* reaction Ir(EtCp)(chd)* + O* → Ir(chd)* + cyclo[C(CH2CH3)(O)CHCHCHCH]* on Ir(111) precovered with 5.0 O per nm², 1.61 nm² cell, chd: 1,3-cyclohexadiene: rev-vdW-DF2 (remark: this method missed its lab check on clean surfaces' barriers; an adsorbed state may be short-lived; the path may rise further; only an estimate, as no saddle converged) transition-state energy relative to the separately adsorbed reactants 1.14 eV
* amorphous In-Ga-O with In:Ga = 2:1, In atom (with a share of the trapped electrons; neighbours O at 2.10, 2.17, 2.27 and 2.37 Å; nearest metal In at 2.97 Å; 1.59 Å from the defect) at an O vacancy with one H 4.1 Å away (charge -1; as H on metal; the missing O was bonded to 1 In and 2 Ga; the metals nearest to the vacant site are In at 1.6 Å, In at 1.6 Å, In at 2.9 Å, In at 3.2 Å and Ga at 3.5 Å): HSE06 ΔSCF on r2SCAN geometries (remark: not checked against measurements; a learned potential made the glass; metals trap two of the electrons, and in HSE06 such forms are almost never as stable as charge +1; without the cell's charged background, about 0.2 eV higher per unit of positive charge) E$_B$(In 3d) − ⟨E$_B$(In 3d, defect-free film)⟩ -0.32 eV
* perovskite-phase LaLuO$_3$, Pnma phase, (110) film biaxially strained by +2%, pseudocubic setting with a ≤ b: PBEsol (remark: the same calculation in PBEsol on the r2SCAN+rVV10 structure missed its lab check) electronic dielectric constant along a 4.69, high-frequency dielectric constant along b 4.69, optical permittivity ε$_∞$ along c 4.49
* 4H-carborundum, Fe dopant on a Si site, h configuration on the Si sublattice, M(q = +1) = 3 μ_B, M(q = 0) = 4 μ_B: HISS + one-dimensional multiphonon theory with HSE06 coupling (remark: the spin is unsure; from an extrapolated curve; such values missed their lab check badly, and real capture can be far faster) direct MPE hole capture cross section at 300 K (initial charge 0) 8.8e-15 cm²
* gallium mononitride, Si dopant on a Ga site adjacent to a Be dopant on a Ga site, charge 0, Cs symmetry, local vibrational mode: the highest of 9, mainly a stretch of N-Si: r2SCAN change in harmonic wavenumber when the defect's silicon-28 atom is replaced by silicon-30 -6.2 cm^-1, isotopic shift in harmonic frequency on replacing ¹⁴N with ¹⁵N at a site 1.76 Å from the defect's Si -14.4 cm^-1
* amorphous Ga-Zn oxide (Ga:Zn = 2:1), Zn atom (bonded to 4 O; 2.69 Å from the defect) at an O vacancy holding two H (charge +2; as one H on metal and a hydroxyl; the missing O was bonded to 2 Ga and 2 Zn; nearest metals Ga at 1.9 Å, Zn at 1.9 Å, Ga at 2.4 Å, Zn at 2.5 Å and Zn at 3.3 Å): HSE06 on r2SCAN geometries (remark: such values missed their lab check; a learned potential made the glass) ⁶⁷Zn quadrupole coupling C_Q (eQV_zz/h) 14.4 MHz
* α-cristobalite SiO2(101) with 4.9 single silanols per nm², band of the O-H stretch of weakly hydrogen-bonded OH bonded to Si (the lower in wavenumber of 2 such; one mode per cell) at the reacting site before the step Hf-O-H* + AlMe3 → Hf-O-AlMe2* + CH4 (earlier: HfCl4 binds at O-H and loses Cl as HCl, then H2O replaces the grafted group's Cl with OH, releasing HCl (three times)), 1.6 nm² cell: PBEsol (remark: not checked against measurements; rough, from few k-points) IR band intensity per simulation cell (sum over both field directions parallel to the surface) 520 km/mol
* amorphous HfF4, ligand transfer F* + HBr → Br* + HF, which hands Br to a top Hf atom (originally bonded to 6 F), 1.39 nm² cell: RPBE//r2SCAN+rVV10 (remark: not checked against measurements; one site of one small amorphous model) binding energy of the reactant on the surface before reaction (negative if bound) 0.16 eV, reaction energy at infinite separation of both reactants and products 0.38 eV, energy of the adsorbed products relative to the separated reactants, before desorption 0.53 eV, E$_{des}$ of the gaseous product -0.15 eV
* H-passivated Si(001)-(2×1) with +3.0% biaxial in-plane strain, neutral Bi atom on Si's site, 2.51 nm² surface cell: RPBE//r2SCAN+rVV10 (remark: r2SCAN+rVV10 missed its lab check) E(top layer) − E(layer 9) 0.23 eV, E(layer 2) − E(layer 9) -0.33 eV, E$_{seg}$, 9th → 3rd layer, between dimer rows (negative if favorable) -0.29 eV, segregation energy from layer 9 to layer 3 (beneath a dimer row), negative if favorable 0.10 eV, segregation energy from layer 9 to layer 4 (between dimer rows), negative if favorable -0.14 eV, fourth-layer segregation energy under a dimer row, referenced to the ninth layer, negative if favourable 0.20 eV
* polar orthorhombic (Pca21) ZrO$_2$ with Ba on 3.12% of the cation sites and W on 3.12% of the cation sites, σ = 0, Zr$_{30}$BaWO$_{64}$ SQS (one configuration), lowest path found for P reversal of 32 f.u., no constraint on the path: LDA (remark: not checked against measurements) ΔE$_{sw}$ (switching barrier) 18.1 meV per formula unit
* B/Ta(110) (single adatom): RPBE (remark: the same calculation in r2SCAN+rVV10 missed its lab check on barriers) E$_a$ for hopping along the fast-diffusion direction 1.071 eV
* gaseous Cr(C2H4)(CO)5, name: pentacarbonyl(ethylene)chromium: PBE0-D3(BJ)//ωB97X-D3(BJ) (remark: not checked against measurements; the double hybrid and the other functionals disagree) first vertical ionization energy 7.89 eV, adiabatic ionisation energy 7.64 eV
* Si$_{52}$N$_{56}$H$_{16}$ model of Si-rich a-SiN:H with 13% hydrogen content, reaction Si-H + HBr → Si-Br + H2 of one molecule with one Si-H bond, lowest located in a site search for this bond type: PBE0-D3(BJ) on r2SCAN+rVV10 geometries (remark: the same calculation in r2SCAN+rVV10 missed its lab check on reaction energies; the glass is a bond-switching model) net reaction energy (zero at infinitely separated molecule and glass, byproduct evolved as free gas, exothermic negative) -1.40 eV
* reaction Ru(C6H6)(chd)* → Ru(chd)* + C6H6* on Ru(10-15) precovered with 11.8 H per nm², 1.69 nm² cell, chd: 1,3-cyclohexadiene: harmonic transition-state theory on r2SCAN+rVV10//rev-vdW-DF2 (remark: the same calculation in rev-vdW-DF2 missed its lab check on clean surfaces' barriers; may be too fast, as any rise to the separated fragments isn't counted) log₁₀ of the reaction probability per gas-surface collision at 300 °C, without blocking by the layer 0.0
* aqueous Si–Si bond cleavage in Si(SiH$_3$)$_3$-SiH$_3$ (a cluster model of silicon) by H2O with the assistance of H$_3$PO$_4$, 3 added explicit waters, c(etchant) = 1 mol/L, along the associative path: ωB97M-V/C-PCM//B3LYP-D4 (remark: this method missed its lab check; the change with temperature is unreliable) log10 of the pseudo-first-order Eyring rate constant per bond in s⁻¹ at 80 °C and 1 mol/L etchant -16.6, log10 of the pseudo-first-order Eyring rate constant per bond in s⁻¹ at 160 °C and 1 mol/L etchant -12.9
* bond-breaking step H$_2$O* → OH* + hydrogen adatom on molybdenum (110) with a preadsorbed PF$_3$ density of 3.6 nm⁻², surface cell area 1.12 nm²: harmonic transition-state theory on r2SCAN+rVV10//rev-vdW-DF2 (remark: the same calculation in rev-vdW-DF2 missed its lab check on clean surfaces' barriers; any barrier to entering the layer is left out) log₁₀ of the reaction probability per gas-surface collision at 300 °C, without blocking by the layer 0.0
* amorphous In-Zn-O with In:Zn = 1:2, O atom (bonded to 1 In and 3 Zn; 3.81 Å from the defect) at an O vacancy (charge +2; the missing O was bonded to 2 In and 2 Zn; nearest metals In at 2.4 Å, In at 2.4 Å, Zn at 2.5 Å, Zn at 2.5 Å and Zn at 2.8 Å): r2SCAN (remark: such values missed their lab check; a learned potential made the glass; includes a lasting rearrangement of the glass) electric quadrupole coupling constant C_Q of the O-17 nucleus -2.10 MHz, asymmetry η$_Q$ of the quadrupole coupling tensor 0.70
* an interstitial N2 molecule in amorphous Ga-Zn oxide (Ga:Zn = 5:1), Fermi level at the conduction band minimum, against N2 gas: HSE06 (remark: a learned potential made the glass; not checked against measurements; without dispersion) standard deviation among sites neighboring voids of the formation energy of the defect with charge 0 0.35 eV
* hydroxylated ($\bar{1}$11) surface of monoclinic ZrO$_2$ with 4.5 bridging OH groups per nm², C atom (in C5HF6O2; bonded to O and 2 C; one of 2 alike) of reacted hexafluoroacetylacetone (enol) (split into C5HF6O2 (on Zr) and H (on O)), adsorbed at an areal density of 0.75/nm²: r2SCAN ΔSCF on r2SCAN+rVV10 geometries (remark: not checked against measurements; other products may be lower; less sure, as electrons probably drifted into a level that the hole pulls down) core-level C 1s binding-energy shift (relative to C bonded to O and 2 C in gaseous Hhfac, a mean over 2 such atoms) -1.68 eV, final-state (screening) part of the C 1s shift (relative to C bonded to O and 2 C in gaseous Hhfac, a mean over 2 such atoms) -1.48 eV
* SiH$_3$–H bond-breaking step SiH$_4$* → SiH$_3$* + H* on Si-terminated CoSi$_2$(111) with 1.3 iPr-amd nm⁻² preadsorbed, 1.49 nm² cell, iPr-amd: N,N'-diisopropylacetamidinate: harmonic transition-state theory on RPBE//rev-vdW-DF2 (remark: the reactant is unbound in this method, so this means little) log10 k$_{fwd}$ (s⁻¹) at 200 °C -1.9, log10 k$_{fwd}$ (s⁻¹) at 300 °C 0.4, log10 k$_{fwd}$ (s⁻¹) at 400 °C 2.1
* Ni segregated at the Σ9 (114)[1$\bar{1}$0] symmetric tilt grain boundary in fcc Cu, Γ = 1/1.08 atoms/nm²: RPBE (remark: only its sign in r2SCAN was checked against measurements) Rice-Wang change in work of separation per solute atom, solute at its most stable site on either fracture surface (negative if embrittling) 0.06 eV
* α-quartz germanium(IV) oxide (P3$_1$21), N dopant on an O site adjacent to an Al dopant on a Ge site, charge 0, spin 1, about C1 symmetry, nucleus: Al with 3 O at 1.70 to 1.71 Å and 1 N at 1.97 Å, part of the defect, 1.97 Å from the atom with the most spin: DD-PBE0 on HSE06 geometries quadrupole coupling constant C$_Q$(²⁷Al) 17.8 MHz, net spin within the atom's Voronoi cell -0.002 electrons
* aminated monoclinic HfO2(001), with 3.8 bridging NH2 and 3.8 bridging OH per nm², surface N atom (bonded to 2 H, and to C of the adsorbate; donating an H bond to O; 1.7 Å above the adsorbate-free surface's top heavy atom) beside reacted CoCp(CO)2 (turned into C7H7CoNO2 (with NH2 from the slab, on Hf)), coverage 0.95 per nm²: PBEsol ΔSCF on r2SCAN+rVV10 geometries (remark: its lab check passed, but had no case like this; the surface is metastable, as it has a lower form; other products may be lower; less sure, as electrons probably drifted into a level that the hole pulls down) N 1s binding energy (referenced to the vacuum level of the adsorbate-free surface, calibrated to one measured line) 404.31 eV
* a-In–Ga–Zn–O with cation ratio In:Ga:Zn = 1:1:2, In atom (bonded to 5 O at 2.07 to 2.19 Å), defect-free quenched configuration #8: r2SCAN (remark: such values missed their lab check, which had only other elements; a learned potential made the glass) C_Q (e²qQ/h) of ¹¹⁵In -174 MHz, asymmetry η$_Q$ of the quadrupole coupling tensor 0.76
* α-Al2O3 (R-3c), Ga on Al's site next to Si on Al's site, charge 0, spin 1/2, about C3 symmetry, nucleus: Al with 6 O at 1.84 to 2.01 Å, 3.31 Å from the atom with the most spin, mean of 3 alike: PBEsol on HSE06 geometries (remark: this charge is never the stable one; the isotropic part lacks core polarization) isotropic hyperfine parameter a for ²⁷Al 9.58 MHz, ²⁷Al anisotropic hyperfine constant b (A∥ = a + 2b) 0.52 MHz
* dissociation of adsorbed SiI$_3$N(CH$_3$)$_2$ into adsorbed SiI$_2$N(CH$_3$)$_2$ and I on Mo/Si-terminated tetragonal MoSi$_2$(110): harmonic transition-state theory on r2SCAN+rVV10//rev-vdW-DF2 (remark: the same calculation in rev-vdW-DF2 missed its lab check on barriers; an adsorbate has partly split; only an estimate, as no saddle converged; further bonds break past the saddle) common logarithm of the rate constant of the back reaction in s⁻¹ per site, at 300 °C and unit coverages 1.1
* fluorinated monoclinic ZrO2(-111), with 18.0 F per nm², reaction Zr* + 4 F* + 3 CH3OH(g) → Zr vacancy + ZrF(OCH3)3(g) + 3 HF(g) at a top Zr atom (originally bonded to 6 F; already out on the surface, 6.4 Å from its lattice site), in a rebuilt form of the surface, 1.33 nm² cell: ωB97M-V//r2SCAN+rVV10 (remark: r2SCAN+rVV10 missed its lab check on which materials etch; the surface has many rebuilt forms, and lower ones may exist; the surface is metastable, as it has a lower form) overall reaction energy per atom removed 3.82 eV
* amorphous phase of Y$_2$Si$_2$O$_7$, one Ne atom, at rest in the lowest-energy site of one cell, centered 2.56 Å from the nearest atom of the pristine glass, shortest contact Ne–O 2.60 Å: r2SCAN+rVV10 (remark: a learned potential made the glass) largest harmonic wavenumber of the guest species with the host immobilized 170 cm^-1, 2nd highest harmonic normal-mode frequency of the gas species with the glass network fixed 140 cm^-1, 3rd highest harmonic frequency of the guest (host atoms fixed) 90 cm^-1
* amorphous In-Ga oxide (In:Ga = 1:5), Ga atom (neighbours O at 1.82, 1.83 and 1.86 Å; H at 1.61 Å; nearest metal Ga at 3.02 Å; 1.61 Å from the defect) at an O vacancy holding one H (charge +1; as H on metal; the missing O was bonded to 1 In and 2 Ga; nearest metals Ga at 1.7 Å, In at 2.1 Å, Ga at 2.3 Å, Ga at 3.2 Å and Ga at 3.4 Å): HSE06 ΔSCF on r2SCAN geometries (remark: not checked against measurements; a learned potential made the glass; without the cell's charged background, about 0.2 eV higher per unit of positive charge) E$_B$(Ga 2p) − ⟨E$_B$(Ga 2p, defect-free film)⟩ 0.53 eV
* Ga$_2$O$_3$ (amorphous), Ga atom (bonded to 4 O; 3.36 Å from the defect) at an O vacancy (charge +2; the missing O was bonded to 4 Ga; nearest metals Ga at 2.1 Å, Ga at 2.2 Å, Ga at 2.3 Å, Ga at 2.5 Å and Ga at 3.4 Å): r2SCAN (remark: such values missed their lab check; a learned potential made the glass) quadrupole interaction constant C_Q of the ⁷¹Ga nucleus 12.8 MHz, asymmetry η$_Q$ of the quadrupole coupling tensor 0.65
* YAl$_3$N$_4$ (Cm), Nb dopant on an Y site, alloy with an ordered atomic arrangement: HSE06 most positive thermodynamically stable charge state 2 e, lowest stable defect charge state 0.00 e
* originally adsorbate-free Si(111) in the (2×2) adatom/rest-atom reconstruction, with 5.2 F nm⁻² added by adsorption, 1.53 nm² surface cell: HSE06//r2SCAN+rVV10 (remark: a rebuilt layer, which a real surface needn't reach; r2SCAN+rVV10 missed its lab check on level shifts) HOMO level of the slab's upper half relative to vacuum -6.28 eV, vacuum-referenced CBM projected on the upper half of the slab -4.76 eV